First-principles data

Calculations on a Ga atom (bonded to 4 O at 1.80 to 1.92 Å) in amorphous oxide with a metal composition of In:Ga:Zn = 1:1:2 (defect-free quenched configuration #4) with LAK on r2SCAN geometries (remark: such values missed their lab check; a learned potential made the glass) yield a quadrupole interaction constant C_Q of the ⁷¹Ga nucleus of 17.3 MHz.
With scalar-relativistic r2SCAN, we obtain for an isolated system of one neutral zinc atom and one neutral barium atom (lowest electronic state found, unrestricted calculation) a ⟨S²⟩(R = 2.2 Å) of 2.02, a ⟨S²⟩(R = 2.4 Å) of 2.03, a ⟨S²⟩(R = 2.6 Å) of 2.01, a ⟨S²⟩(R = 2.8 Å) of 2.01, a ⟨S²⟩(R = 3 Å) of 2.01 and a ⟨S²⟩(R = 3.25 Å) of 2.01.